Crystal  Method  Areal energy density of the interface [J m⁻²]
AlSb(001)/Lu interface  r2SCAN  -1.38
Mg on AlN(000-1)  r2SCAN  1.42
Si(110)/Lu₃Si₅ interface, with Sb segregation  r2SCAN  0.67
ZnO(101̄0)/YSi interface  r2SCAN  -1.33